Calculated properties

## ZrMoS2Te2 (P-6m2, #187)
rVV10 results
density of states N(E) averaged over approximately E_F ± 0.2 eV: 0.592 states/eV per atom
DOS spin polarization near E_F: 20.79 %
isotropic shear modulus μ (Hill approximation): 18.66 GPa
polycrystalline Young's modulus (Hill): 48.85 GPa
elastic stiffness c11: 117.4 GPa
elastic stiffness c12: 45.13 GPa

## Rh3Sb (I4/mmm)
r²SCAN results
density of states N(E) averaged over approximately E_F ± 0.2 eV: 1.399 states/eV per atom
⟨v_F⟩: 2.391 10⁵ m/s
unscreened plasma energy averaged over polarisation directions: 4.700 eV
unscreened plasma energy in the basal plane: 4.567 eV
Drude plasma energy ħω_p along the c axis: 4.957 eV
directionally averaged resistivity–mean free path product: 8.428 10⁻¹⁶ Ω m²

## BaMgRh2N2 (P4/mmm, #123)
HSE12s results
density of states N(E) averaged over approximately E_F ± 0.2 eV: 0.270 states/eV per atom
isotropic shear modulus μ (Hill approximation): 37.87 GPa
polycrystalline Young's modulus (Hill): 100.9 GPa
elastic stiffness c11: 119.9 GPa
elastic stiffness c12: 36.76 GPa
elastic stiffness c13: 38.59 GPa

## CaPtAsN (P4/nmm)
HSE06 results
density of states N(E) averaged over approximately E_F ± 0.2 eV: 0.358 states/eV per atom

## TiTaW6 (Amm2, #38)
HSE06 results
density of states N(E) averaged over approximately E_F ± 0.2 eV: 0.513 states/eV per atom

## YAu2Ge2 (I4/mmm, #139)
r2SCAN+rVV10 results
density of states N(E) averaged over approximately E_F ± 0.2 eV: 0.236 states/eV per atom

## Mg2SbN (R-3m, #166), with the lattice vectors of Mg2BiN
LDA results
density of states N(E) averaged over approximately E_F ± 0.2 eV: 0.139 states/eV per atom

## VRu2Zn (P4/mmm, #123)
SCAN results
density of states N(E) averaged over approximately E_F ± 0.2 eV: 0.639 states/eV per atom
⟨v_F⟩: 3.682 10⁵ m/s

## MgZrRu4 (F-43m, #216), +1% (001) biaxial strain
HSE06 results
density of states N(E) averaged over approximately E_F ± 0.2 eV: 0.626 states/eV per atom
energy relative to the unstrained structure: 1.104 meV/atom
average in-plane stress (tensile positive): 1.274 GPa

## rock-salt TiN (Fm-3m), +1.2% shear strain between [001] and [110]
rSCAN results
density of states N(E) averaged over approximately E_F ± 0.2 eV: 0.405 states/eV per atom
⟨v_F⟩: 7.303 10⁵ m/s
unscreened plasma energy averaged over polarisation directions: 7.872 eV
directionally averaged resistivity–mean free path product: 6.003 10⁻¹⁶ Ω m²
energy relative to the unstrained structure: 0.748 meV/atom
shear component of the stress tensor: 2.100 GPa
measured: unstrained TiN (Fm-3m): plasma energy 7 eV

## ScIr3B2 (P6/mmm, #191)
r²SCAN results
density of states N(E) averaged over approximately E_F ± 0.2 eV: 0.272 states/eV per atom
unscreened plasma energy averaged over polarisation directions: 3.926 eV
unscreened plasma energy in the basal plane: 4.051 eV
Drude plasma energy ħω_p along the c axis: 3.665 eV
directionally averaged resistivity–mean free path product: 20.25 10⁻¹⁶ Ω m²
basal-plane ρλ: 23.92 10⁻¹⁶ Ω m²

## W3TiN4 (P3m1, #156)
MGGAC results
density of states N(E) averaged over approximately E_F ± 0.2 eV: 0.458 states/eV per atom

## Zr2Bi (I4/mmm, #139), with the lattice vectors of Ti2Bi
r²SCAN results
density of states N(E) averaged over approximately E_F ± 0.2 eV: 0.763 states/eV per atom

## Ba2LaZrO6 (C2/m, #12), under 12 GPa pressure
optB88-vdW results
density of states N(E) averaged over approximately E_F ± 0.2 eV: 0.791 states/eV per atom

## WMoRu5Ag (Amm2, #38)
AM05 results
density of states N(E) averaged over approximately E_F ± 0.2 eV: 0.800 states/eV per atom

## La2AgIn3 (P3m1, #156)
WC results
density of states N(E) averaged over approximately E_F ± 0.2 eV: 0.257 states/eV per atom